DFT results

Within the study of a defect (r²SCAN, against HSE06's band edges), hydrogen in an interstitial position in CuIn2AsS2 (space group I-4m2) is found to have a defect formation energy at mid-gap under the most favorable growth conditions of 1.05 eV.

BaY2NiO5 (space group Immm) was studied in r2SCAN, where its flatness of the equilibrium crystal shape equals 1.01, its mean specific surface energy of the Wulff polyhedron equals 1.15 J/m² and its E_form (5 nm NP) equals -2.929 eV per atom.

GaAlBi2 (space group I-42d) was studied in r²SCAN+rVV10, where its elongation of the crystal's equilibrium form equals 1.05, its flatness of the equilibrium crystal shape equals 1, its mean specific surface energy of the Wulff polyhedron equals 0.565 J/m², its E_form (5 nm NP) equals 0.162 eV per atom and its sphericity Ψ of the equilibrium particle shape equals 0.94.

ZrMoMn (103) (space group Imma) was studied in r2SCAN, where its surface formation energy equals 2.32 J/m².